Calculated properties

Calculations on an ordered substitutional alloy with Nb occupying 1/16 of the Cu sites in copper (space group Fm-3m) (Cu15Nb (neutral, Im-3m), loaded in tension along [110] with the transverse and shear stresses relaxed) with r²SCAN yield an E_strain at tensile strain ε = 1% of 0.5 meV per atom, an E_strain at tensile strain ε = 2.5% of 2.6 meV per atom, an E_strain at tensile strain ε = 5% of 8.7 meV per atom, an E_strain at tensile strain ε = 6.2% of 12.3 meV per atom, an E_strain at tensile strain ε = 7.5% of 15.9 meV per atom and an E_strain at tensile strain ε = 10% of 21.9 meV per atom.